DFT results

transition-state theory on rev-vdW-DF2//r2SCAN+rVV10 predicts that the reaction H* + H* → H2(g) (recombinative desorption) at the two atoms of one dimer (Si-H and Si-H) on otherwise clean Si(001)-2×1 under −3.0% in-plane strain (2.22 nm² simulation cell) (remark: r2SCAN+rVV10 missed its lab check on barriers) has a lg(k/s⁻¹) at 400 °C of -3.2, a lg(k/s⁻¹) at 600 °C of 0.6, a lg(k/s⁻¹) at 800 °C of 3.0 and a lg(k/s⁻¹) at 1000 °C of 4.7. transition-state theory on rev-vdW-DF2//r2SCAN+rVV10 gives the etch step (*Si)2Ge(OH)2 + H2O(g) + H2O(g) → (*Si)Ge(OH)3 + *SiH + H2O(g) (H2O breaking the Ge-Si back bond, with a second H2O as the proton's relay; once the site has reacted with 1 H2O) on Si<sub>0.5</sub>Ge<sub>0.5</sub>(100)-(2×1):H (one H per dimer atom) (attack on the 2.40 Å bond of the Ge with pre-reaction bonds to O (1.79, 1.81 Å) and Si (2.40, 2.41 Å), in a cell of 1.22 nm²) (remark: r2SCAN+rVV10 missed its lab check on barriers; one random arrangement of the alloy) a log base 10 of the per-second reaction rate constant of the adsorbed species at 25 °C of -23.8, a log base 10 of the per-second reaction rate constant of the adsorbed species at 250 °C of -8.7 and a log base 10 of the per-second reaction rate constant of the adsorbed species at 600 °C of -0.6. transition-state theory on ωB97M-V//r2SCAN+rVV10 with a CCSD(T) cluster correction predicts that the etch step (*O)3Si(OH) + HF(g) + H2O(g) → (*O)3SiF + H2O(g) + H2O(g) (HF replacing OH, with H2O as the proton's relay) on amorphous SiO2 with 4.1 OH per nm² (at a site where one Si atom starts bonded to O at 1.60, O at 1.63, O at 1.64, O at 1.64 Å, 1.45 nm² cell) (remark: r2SCAN+rVV10 missed its lab check on barriers; one patch of a glass that a learned potential made; one site of one small amorphous model; the products lie above the transition state; the surface is metastable, as it has a lower form) has a log10 of the kinetic constant in s⁻¹ for the adsorbed molecule passing over the barrier at 25 °C of -2.4, a log10 of the kinetic constant in s⁻¹ for the adsorbed molecule passing over the barrier at 250 °C of 3.8 and a log10 of the kinetic constant in s⁻¹ for the adsorbed molecule passing over the barrier at 600 °C of 7.2.